Calculated properties

rev-vdW-DF2 gives CH2 adsorbed on CO-precovered Ir(111) with 7.8 CO per nm² (surface cell area 1.03 nm²) (remark: the layer rearranges into a higher form than its reference, and a lower one may exist) a shortest C–Ir bond length between adsorbate and surface of 2.08 angstrom and an internal C-H bond length of the adsorbate of 1.10 angstrom. rev-vdW-DF2 gives cyclo[C(CCH)CCHCHCH]* on Al/Ir-terminated IrAl(110) a shortest C–Ir bond length between adsorbate and surface of 2.07 angstrom, a shortest C–Al bond length between adsorbate and surface of 2.21 angstrom and a largest C-C bond length inside the adsorbate of 1.52 angstrom.